First-principles data

PBEsol gives substitutional barium on the tungsten site (5-fold site) in triclinic La$_{2}$W$_{2}$O$_{9}$ (1-in-4 replacement) (remark: doubtful: it relaxed to a cell whose proportions differ from the given one's by over 8%) a ΔE$_{sub}$ of 8.38 eV.
HSE06 gives substitutional copper on the iron site in FeRh$_{2}$Se$_{4}$ (P-1) (1-in-4 replacement) (remark: doubtful: it includes the strain energy of another functional's geometry) a ΔE$_{sub}$ of -0.83 eV.
PBEsol gives S substituting for N in Ga6NP2As3 (Pm) (1 in 4) a ΔE$_{sub}$ of -1.71 eV.
PBEsol predicts that Bi substituting for Cu in PtCu3 (Pm-3m) (1 in 24) has a ΔE$_{sub}$ of 0.67 eV.
HSE06 predicts that P substituting for As in Ta4InC2As (P-6m2) (1 in 4) has a ΔE$_{sub}$ of -0.68 eV.
SevenNet-0 (machine-learned potential) gives substitutional carbon on the sulfur site (site 3 of 3) in hexagonal gallium(III) sulfide (1-in-18 replacement) a ΔE$_{sub}$ of 5.02 eV.
BLYP predicts that P_Ru in Ba2LaRuO6 (P-1) (substituted fraction x = 1/4) (remark: not the ground state; doubtful: it includes the strain energy of another functional's geometry) has a ΔE$_{sub}$ of -1.38 eV.
HSE06 gives substitutional tungsten on the niobium site in Zr$_{3}$NbCu$_{2}$ (P4/mmm) (1-in-4 replacement) (remark: doubtful: it includes the strain energy of another functional's geometry) a ΔE$_{sub}$ of 0.08 eV.
optB88-vdW gives substitutional phosphorus on the selenium site in SnGeSeTe (Cm) (1-in-9 replacement) (remark: doubtful: it includes the strain energy of another functional's geometry) a ΔE$_{sub}$ of 1.06 eV.
r2SCAN predicts that Rb substituting for Cs (next to 2 Cs and 8 I) in Cs3LaI6 (P42/m) (1 in 12) has a ΔE$_{sub}$ of 0.19 eV.
SOGGA gives Lu substituting for Sr in SrBi2O4 (C2/m) (1 in 4) (remark: doubtful: it includes the strain energy of another functional's geometry) a ΔE$_{sub}$ of -0.67 eV.
WC gives substitutional calcium on the indium site in zincblende indium arsenide (F-43m) (1-in-16 replacement) (remark: doubtful: it includes the strain energy of another functional's geometry) a ΔE$_{sub}$ of -0.30 eV.
r2SCAN predicts that W substituting for Mo in VMo2CrN4 (P-6m2) (1 in 8) has a ΔE$_{sub}$ of 0.42 eV.
WC gives substitutional gallium on the germanium site (site 1 of 2) in Hf$_{3}$Ge$_{3}$N$_{8}$ (C2) (1-in-6 replacement) (remark: doubtful: it includes the strain energy of another functional's geometry) a ΔE$_{sub}$ of 0.28 eV.
optB88-vdW gives substitutional indium on the palladium site (site 3 of 3) in Pd$_{5}$Sn (C2/m) (1-in-30 replacement) (remark: doubtful: it includes the strain energy of another functional's geometry) a ΔE$_{sub}$ of -0.30 eV.
r²SCAN+rVV10 predicts that substitutional phosphorus on the copper site in copper(I) oxide (Pn-3m) (1-in-32 replacement) has a ΔE$_{sub}$ of 1.59 eV.
PBEsol gives substitutional mercury on the cadmium site in CdZn$_{3}$Se$_{2}$Te$_{2}$ (P3m1) (1-in-4 replacement) a ΔE$_{sub}$ of 0.57 eV.
optB88-vdW gives Zr substituting for Hf in Hf2V3Rh (R-3m) (1 in 8) (remark: doubtful: it includes the strain energy of another functional's geometry) a ΔE$_{sub}$ of 0.13 eV.
r2SCAN gives substitutional zinc on the titanium site in C15 TiCo$_{2}$ (1-in-8 replacement) a ΔE$_{sub}$ of 0.98 eV.
PBEsol gives substitutional gallium on the mercury site in AgHg$_{2}$AlTe$_{4}$ (I-42m) (1-in-8 replacement) (remark: doubtful) a ΔE$_{sub}$ of 0.02 eV.
PBEsol gives substitutional cadmium on the indium site (next to 4 S) in In$_{6}$Se$_{3}$S$_{5}$ (R3m) (1-in-12 replacement) a ΔE$_{sub}$ of -0.65 eV.
PBEsol gives substitutional tin on the tellurium site in chalcopyrite silver aluminum telluride (1-in-16 replacement) a ΔE$_{sub}$ of 1.92 eV.
HSE06 predicts that Sn substituting for Pd (site 1 of 2) in D022 NbPd3 (I4/mmm) (1 in 27) has a ΔE$_{sub}$ of 0.17 eV.
N12 gives substitutional germanium on the aluminum site (4-fold site) in PdAl$_{4}$Si (R-3m) (1-in-16 replacement) (remark: doubtful) a ΔE$_{sub}$ of 0.16 eV.